First-principles data

α-cristobalite SiO2(101) surface with 4.9 single silanol groups per nm², band of the Si-O stretch of OH bonded to Si (mixed with the motion of the slab's own bonds; 2 modes per cell) at the reacting site before the step Hf-O-H* + SiCl4 → Hf-O-SiCl3* + HCl (earlier: HfCl4 binds at O-H and loses Cl as HCl, then H2O replaces the grafted group's Cl with OH, releasing HCl (three times)), in-plane cell area of 1.6 nm² by PBEsol (remark: not checked against measurements) -> infrared intensity I_⊥ (per cell, field perpendicular to the surface plane) 67 km/mol